* RuSi2 [P6/mmm]: PBE mass per unit volume 6.455 g/cc, mean nearest-neighbor separation 2.502 angstrom, length of lattice vector a 4.132 angstrom, cell length c 2.736 angstrom, closest interatomic contact involving ruthenium 2.736 angstrom
* ordered In₀.₂Ga₀.₄Al₀.₄As [Imm2]: PBE mass per unit volume 4.584 g/cc, mean nearest-neighbor separation 2.499 angstrom, length of lattice vector a 4.120 angstrom, unit cell dimension b 20.59 angstrom, cell length c 5.831 angstrom, mean distance between the arsenic site and the 4 closest atoms 2.525 angstrom